Calculations on an isolated C atom on free-standing pristine single-layer 1H-MoS2 with RPBE-D3(0) on r2SCAN+rVV10 geometries (remark: r2SCAN+rVV10 missed the one such barrier measured; bonds of the sheet break open; only between two bound sites, not for getting free; a lower state that displaces an atom of the sheet isn't counted; partly strain, at r2SCAN+rVV10's lattice constant) yield an activation energy for passage through the sheet from the lowest-energy site of 0.97 eV.
With HSE06+rVV10 on r2SCAN+rVV10 geometries, we obtain for one Ta atom on substrate-free monolayer 1H-MoTe2 with an isolated O_Te point defect in the top Te sublayer (remark: not checked against measurements; the top is a crossing of two electronic states; the path crosses beside the opening) a through-plane migration barrier across the sheet from the deepest site of 5.38 eV.